First-principles data

Crystal	Symmetry	Case	Method	Remark	Lowest q = 0 optical phonon frequency ν_opt (minus sign if imaginary) [cm-1]
CuAgCl2	P-4m2	external pressure of 2 GPa	GFN1-xTB (tight binding)	doubtful: it relaxed to a cell whose proportions differ from the given one's by over 8%	51.42
GaIn2PAs2	P3m1	-	PET-OMAD-S (machine-learned potential)	-	40.32
WTe2	-	sheet, +0.5% biaxial strain in its plane	DFT-PBEsol	-	122.0
GeSi2	C2/m	(001) biaxial strain, ε = -1.5%	DFT-PBEsol	-	93.59
GaLuO3	R-3	-	SevenNet-0 (machine-learned potential)	-	112.7
SnSSe	-	isolated sheet	PET-OMat-S (machine-learned potential)	-	128.9
TaWS4	-	isolated sheet, +1.2% in-plane biaxial strain	PET-OMat-S (machine-learned potential)	-	111.1
ordered AlTe0.5Se0.5	R3m	-	rev-vdW-DF2	-	56.25